## AuRhSn$_{4}$ [Pbam]
r2SCAN results
shortest Rh–Sn distance: 2.69 Å
shortest Au–Sn distance: 2.73 Å

## Ni$_{4}$PdSc$_{5}$ [P4/mmm]
r2SCAN results
shortest Sc–Ni distance: 2.73 Å
shortest Sc–Pd distance: 2.83 Å

## Cs$_{3}$O$_{7}$Pu$_{2}$ [I4/mmm]
r2SCAN results
shortest Pu–O distance: 1.92 Å
shortest Cs–O distance: 3.09 Å

## Cl$_{6}$LiPbU [P$\bar{3}$1c]
r2SCAN+U results
shortest Li–Cl distance: 2.60 Å
shortest U–Cl distance: 2.77 Å
shortest Pb–Cl distance: 2.91 Å

## C$_{3}$Si$_{3}$Ta$_{2}$Ti$_{4}$ [C2/c]
r2SCAN results
shortest Ti–C distance: 2.12 Å
shortest Ta–C distance: 2.15 Å
shortest Ti–Si distance: 2.65 Å

## ClO$_{12}$U$_{5}$ [Pmma]
r2SCAN+U results
shortest U–O distance: 2.07 Å
shortest U–Cl distance: 2.77 Å

## Ca2LaInSe4 [P2/m]
r2SCAN+rVV10 results
shortest Ca–Se distance: 2.94 Å
shortest La–Se distance: 3.00 Å
shortest In–Se distance: 3.11 Å

## Pt8GaAl2 [Immm]
r2SCAN results
shortest Pt–Ga distance: 2.56 Å
shortest Pt–Al distance: 2.57 Å